DFT results

compound; symmetry; theory; energy width ΔE of the hyperbolic window [eV]; avg. Im ε_inter for λ from 800 to 2500 nm
La3Cu2Al3; No. 63; r²SCAN; 0.00; 41
CaMg5Pd2; No. 71; r²SCAN; 0.00; 39
Y3Rh4Zn4; No. 71; r²SCAN; 0.00; 46
Sr2Ni2Zn3; No. 12; r²SCAN; 0.00; 38
Zn4Al3; No. 12; r²SCAN; 0.00; 85
HfRh8Sb2; No. 71; r²SCAN; 0.00; 59
Ca2Pd2Zn15; No. 166; r²SCAN; 0.00; 70
TbCd3; No. 194; r²SCAN; 0.00; 48
La2PdPt3Ge4; No. 115; r²SCAN; 0.00; 35
Ca2ZnAl2; No. 71; r²SCAN; 0.14; 29
Sr3Au4In4; No. 71; r²SCAN; 0.00; 39
Sc4NiPd2; No. 166; r²SCAN; 0.00; 39
YMg5In6; Immm; r²SCAN; 0.00; 57
V4AuGeN2; No. 187; r²SCAN; 0.00; 51
BaAu4Sn; No. 12; r²SCAN; 0.00; 42
BaAu2In; No. 166; r²SCAN; 0.00; 22
Y4PdAg3; No. 123; r²SCAN; 0.00; 24
Mg2InBi; No. 123; r2SCAN+rVV10; 0.00; 47
La3Ag4Au4; Immm; r²SCAN; 0.00; 41
Ca2HfTaN4; No. 10; r²SCAN; 0.00; 1.2
YRhBi2; I4/mmm; r2SCAN+rVV10; 0.00; 41
SrY3Mg4; No. 123; r²SCAN; 0.00; 23
MgV2Ni9; No. 123; r²SCAN; 0.00; 57
Sr2Pt3ZnSn4; P-4m2; r²SCAN; 0.00; 26
Sr3Zn2Ga2; No. 12; r²SCAN; 0.00; 25
La3Y2Ir2; No. 12; r²SCAN; 0.00; 42
HfNb2; No. 139; r²SCAN; 0.00; 46
Nb4C3N; No. 13; r²SCAN; 0.00; 53
Ti2Cu2Zn; No. 65; r²SCAN; 0.00; 39
LaRuPtGa2; P4/nmm; r²SCAN; 0.00; 37
LaIrPt; Imma; r²SCAN; 0.00; 36
Cu15InAl4; P4/mmm; r²SCAN; 0.00; 7.5